Lu2Y2La2O9 (P3m1, trigonal), neutral Lu_Y (site 1 of 2), 45-atom cell / DFT-PBE / average outward relaxation of the first-neighbor shell around the defect -0.050 Å / maximum displacement of a host atom from its unrelaxed position 0.127 Å
AlZnScO4 (R3m, rhombohedral), neutral V_O (next to 3 Sc and 1 Zn), under -3% of biaxial strain in the (0001) plane (on the ordered crystal's own axes), 28-atom cell / DFT-PBEsol / average outward relaxation of the first-neighbor shell around the defect -0.084 Å / maximum displacement of a host atom from its unrelaxed position 0.396 Å
BiSb3SeTe5 (Cm), neutral Te vacancy (site 2 of 5), 30-atom cell / PBE+D3(BJ) / average outward relaxation of the first-neighbor shell around the defect -0.177 Å / maximum displacement of a host atom from its unrelaxed position 0.193 Å
NiPd2PtSi4 (Pm, monoclinic), neutral V_Si (site 3 of 4), 32-atom cell / DFT-PBE / average outward relaxation of the first-neighbor shell around the defect 0.038 Å / maximum displacement of a host atom from its unrelaxed position 0.110 Å
GaIn2Te3 (Immm, orthorhombic), neutral Te_In, 30-atom cell / DFT (r2SCAN) / average outward relaxation of the first-neighbor shell around the defect 0.091 Å / maximum displacement of a host atom from its unrelaxed position 0.145 Å
tetragonal PdBi2, neutral V_Bi, under -1.2% of biaxial strain in the (001) plane, 27-atom cell / PBE+D3(BJ) / average outward relaxation of the first-neighbor shell around the defect -0.057 Å / maximum displacement of a host atom from its unrelaxed position 0.192 Å
NbRbSe3 (Pm, monoclinic), neutral V_Nb, 30-atom cell / DFT-PBEsol / average outward relaxation of the first-neighbor shell around the defect -0.348 Å / maximum displacement of a host atom from its unrelaxed position 1.896 Å
NbZr3N4 (Cmmm, orthorhombic), neutral V_Zr (site 1 of 2), 32-atom cell / DFT-PBEsol / average outward relaxation of the first-neighbor shell around the defect 0.054 Å / maximum displacement of a host atom from its unrelaxed position 0.140 Å
ordered InTe0.5Se0.5 (R3m, rhombohedral), neutral V_Te, 28-atom cell / r2SCAN+D3(BJ) / average outward relaxation of the first-neighbor shell around the defect -0.415 Å / maximum displacement of a host atom from its unrelaxed position 0.491 Å
niobium monophosphide (I41md, tetragonal), neutral V_Nb, 36-atom cell / DFT-PBEsol / average outward relaxation of the first-neighbor shell around the defect -0.040 Å / maximum displacement of a host atom from its unrelaxed position 0.078 Å
ReWO6 (P4/mmm, tetragonal), neutral V_Re, 32-atom cell / DFT-PBE / average outward relaxation of the first-neighbor shell around the defect 0.061 Å / maximum displacement of a host atom from its unrelaxed position 0.224 Å
Ta2O2F3 (C2/c, monoclinic), neutral V_F (site 1 of 2), 28-atom cell / DFT-PBE / average outward relaxation of the first-neighbor shell around the defect 0.021 Å / maximum displacement of a host atom from its unrelaxed position 0.076 Å
ordered In0.5Ga0.5N (P-4m2, tetragonal), neutral V_Ga, 32-atom cell / DFT-PBEsol / average outward relaxation of the first-neighbor shell around the defect 0.333 Å / maximum displacement of a host atom from its unrelaxed position 0.336 Å
Al3CrO6 (R3, rhombohedral), neutral V_Al (site 1 of 3), 40-atom cell / DFT-PBE / average outward relaxation of the first-neighbor shell around the defect 0.172 Å / maximum displacement of a host atom from its unrelaxed position 0.229 Å
2H-elemental silicon, neutral V_Si, 48-atom cell / DFT-PBEsol / average outward relaxation of the first-neighbor shell around the defect -0.376 Å / maximum displacement of a host atom from its unrelaxed position 0.409 Å
Hg4S2TeSe (P-4m2, tetragonal), neutral Se_Te, 32-atom cell / DFT-PBEsol / average outward relaxation of the first-neighbor shell around the defect -0.114 Å / maximum displacement of a host atom from its unrelaxed position 0.118 Å
Hf2Ta3C5 (Immm), neutral Ta vacancy (site 2 of 2), 30-atom cell / DFT-PBEsol / average outward relaxation of the first-neighbor shell around the defect 0.050 Å / maximum displacement of a host atom from its unrelaxed position 0.072 Å
Ru2CaGe2 (I4/mmm, tetragonal), neutral V_Ge, 25-atom cell / DFT-PBE / average outward relaxation of the first-neighbor shell around the defect -0.262 Å / maximum displacement of a host atom from its unrelaxed position 0.323 Å
WMoSSe3 (Pmn21), neutral Mo-on-S antisite, 24-atom cell / rVV10 / average outward relaxation of the first-neighbor shell around the defect -0.045 Å / maximum displacement of a host atom from its unrelaxed position 0.075 Å
ordered In0.25Al0.75As (Amm2, orthorhombic), neutral V_In, 32-atom cell / DFT-PBE / average outward relaxation of the first-neighbor shell around the defect -0.251 Å / maximum displacement of a host atom from its unrelaxed position 0.428 Å
NbTa3Hf2C6 (Pm, monoclinic), neutral V_Hf (site 2 of 2), 24-atom cell / DFT (r2SCAN) / average outward relaxation of the first-neighbor shell around the defect 0.067 Å / maximum displacement of a host atom from its unrelaxed position 0.102 Å
lead metastannate (R3c, rhombohedral), neutral Sn_Pb, 30-atom cell / DFT-PBEsol / average outward relaxation of the first-neighbor shell around the defect -0.038 Å / maximum displacement of a host atom from its unrelaxed position 0.055 Å
Cd2Zn2Se3Te (P3m1, trigonal), neutral V_Zn (next to 1 Se and 3 Te), 32-atom cell / DFT-PBEsol / average outward relaxation of the first-neighbor shell around the defect -0.160 Å / maximum displacement of a host atom from its unrelaxed position 0.168 Å
Mg3ZnO4 (R-3m), neutral Mg vacancy (site 2 of 2), 32-atom cell / DFT-PBE / average outward relaxation of the first-neighbor shell around the defect 0.113 Å / maximum displacement of a host atom from its unrelaxed position 0.113 Å